{"compound": "amorphous In-Zn mixed oxide with a molar In-to-Zn ratio of 2:1", "system": "O atom (bonded to 2 In and 2 Zn; 2.71 Å from the defect) at interstitial H (charge -1; as H on metal; nearest metals Zn at 1.6 Å, Zn at 1.7 Å, In at 3.0 Å, Zn at 3.3 Å and In at 3.4 Å)", "method": "r²SCAN", "remark": "such values missed their lab check; a learned potential made the glass; usually not the lowest form at this charge", "oxygen-17 quadrupolar coupling C_Q [MHz]": 1.20, "EFG asymmetry parameter η": 0.27}